harmonic transition-state theory on rev-vdW-DF2 gives the reaction Ta(NH2)Cp2* → TaCp2(NH)* + H* on N-terminated ε-TaN(10-11) (remark: this method missed its lab check on barriers) a log10 k$_{f}$(200 °C) in s⁻¹ of 2.9, a log10 k$_{f}$(300 °C) in s⁻¹ of 4.8, a log10 k$_{f}$(400 °C) in s⁻¹ of 6.2 and a log10 of the reverse reaction rate per site in s⁻¹ at unit coverages and 300 °C of -8.0.
r2SCAN gives the Ta-containing Σ = 17 (530)[001] symmetrical tilt boundary in BCC Mo (solute in place of Mo, solute density per area 1.15 nm⁻²) a nearest-neighbor Ta-Mo distance (shortest) of 2.72 Å, a Bader-analysis charge state of the tantalum solute (negative = electrons gained) of 0.68 e and a Δδ$_{n}$ (normal expansion, relative to clean GB) of 0.02 Å.
r2SCAN+rVV10 predicts that copper replacing aluminum (Cu$_\text{Al}$) in GaAlSb$_{2}$ (P$\bar{4}$m2, #115) (ordered phase of the alloy) (remark: the spin is unsure) has an unpaired electron count at charge -1 of 1, an unpaired electron count at charge -2 of 0.0 and a Cu site-projected magnetic moment inside the PAW augmentation sphere, defect charge -1 of 0.09 μB.
HSE06 predicts that lanthanum replacing aluminum complexed with gallium replacing aluminum (La$_\text{Al}$–Ga$_\text{Al}$) in sapphire (Al$_{2}$O$_{3}$) (lowest-energy configuration for each charge state) (remark: not checked against measurements) has a defect relaxation volume in charge state +1 at E$_{F}$ = E$_{VBM}$ of 21.4 Å³ and a relaxation volume at charge +1, Fermi level at the bottom of the conduction band of 29.6 Å³.